DFT results

* tetragonal MgMnSi (space group P4/nmm, #129): PET-OMat-S (machine-learned potential) incompressibility 91 GPa
* TiRuAl5 (space group P4/mmm), -3% biaxial strain in the (001) plane, other dimensions held: HSE06 hybrid DFT electronic density of states near the Fermi level (within about 0.2 eV) 0.245 states/eV per atom
* tetragonal Zr5Ru4Co (space group P4/mmm, #123): SevenNet-l3i5 (machine-learned potential) incompressibility 174 GPa
* triclinic C6H2B2Br2Se4 (space group P-1, #2), in the C6H2B2Cl2Se4 lattice: SCAN0 calculated band gap E_g 4.8 eV
* tetragonal CsK2MnSe4 (space group I-42m, #121), up-up-down magnetic order: r2SCAN meta-GGA magnetization M 0.1 μB per atom
* trigonal Li2ReCl6 (space group P-31m, #162): r2SCAN+rVV10 (remark: not the ground state; doubtful) hole effective mass (harmonic mean over directions) 3.270 m₀
* MoPd8 (space group I4/mmm): MACE-MPA-0 (machine-learned potential) softest optical mode frequency at q = 0 (negative if unstable) 102.0 1/cm
* cubic ZrFeRu4 (space group F-43m, #216): r2SCAN meta-GGA mass per unit volume 9.761 g cm⁻³, average distance from each atom to its closest neighbor 2.688 Å, a-axis length 7.212 Å, average distance from the Ru site to its 6 nearest neighbors 2.550 Å
* monoclinic ordered Zr0.5Hf0.5SeTe (space group P2/m, #10): rev-vdW-DF2 softest optical mode frequency at q = 0 (negative if unstable) 59.38 1/cm
* orthorhombic Ir3SiO8 (space group Immm, #71): DFT-LDA electronic density of states near the Fermi level (within about 0.4 eV) 0.394 states/eV per atom
* monoclinic Sb2Se (space group C2/m, #12): HSE06 hybrid DFT calculated band gap E_g 0.0 eV
* cubic ordered Mg0.5Zn0.5Pt3 (space group Fm-3m, #225), (111) in-plane biaxial strain of -1.6%: r2SCAN meta-GGA a-axis length 7.774 Å, mass per unit volume 17.82 g cm⁻³, average distance from each atom to its closest neighbor 2.722 Å, distance from magnesium to the closest atom in its first coordination shell 2.722 Å, longest center-to-vertex distance in the Mg coordination polyhedron 2.776 Å, strain along the (111) plane normal 1.310 %
* Nb4Cd3 (space group I4/mmm): PET-OMat-S (machine-learned potential) elastic constant C44 45.66 GPa, Poisson's ratio from the Hill-averaged bulk and shear moduli 0.343
* triclinic BaLi2SiS3Se (space group P1, #1): SG4 formation energy per atom -1.3 eV/atom
* KErS2 (space group P63/mmc): HSE06 hybrid DFT m_e* 0.54 m₀
* orthorhombic ordered In0.5Al0.5P0.5As0.5 (space group Pmm2, #25), at p = 6 GPa: DFT (PBEsol) m_e* 0.29 m₀
* tetragonal Ni6AlS2 (space group I4mm, #107): PET-OMat-S (machine-learned potential) elastic constant C44 68.63 GPa, Poisson's ratio from the Hill-averaged bulk and shear moduli 0.305, longitudinal wave velocity of the polycrystalline aggregate 5.866 km/s, v_t (polycrystal) 3.106 km/s, Debye temperature from elastic wave velocities 446.7 K
* trigonal Ga2B4N5P (space group P3m1, #156): RPA@r2SCAN formation energy per atom 0.1 eV/atom
* monoclinic ZnWO4 (zinc tungstate) (space group P2/c, #13): HSE06 hybrid DFT calculated band gap E_g 4.3 eV
* orthorhombic Hf2Ir3Ni3 (space group Pmmm, #47), +1.5% (010) biaxial strain, out-of-plane dimension fixed: r2SCAN meta-GGA electronic density of states near the Fermi level (within about 0.2 eV) 0.843 states/eV per atom, strain-induced change in total energy 10.10 meV per atom, average in-plane stress (tensile positive) 7.549 GPa
* monoclinic SrPbHgO2Cl2 (space group Cm, #8), in the BaPbHgO2Cl2 lattice: HSE06 hybrid DFT calculated band gap E_g 4.0 eV
* rhombohedral MgSiCl6 (space group R-3, #148): HSE06 hybrid DFT mass per unit volume 2.576 g cm⁻³, average distance from each atom to its closest neighbor 2.255 Å, a-axis length 6.043 Å, lattice parameter c 16.21 Å, average distance from the Mg site to its 6 nearest neighbors 2.540 Å
* 2H-CuAlO2 (space group P63/mmc), +2.25% shear strain between [1-100] and [0001]: r2SCAN meta-GGA strain-induced change in total energy 0.654 meV per atom, shearing stress (τ) 0.928 GPa
* monoclinic C4H12CuN2O4 (space group P2_1/c, #14), at p = 1 GPa: GW (G0W0@r2SCAN) calculated band gap E_g 5.0 eV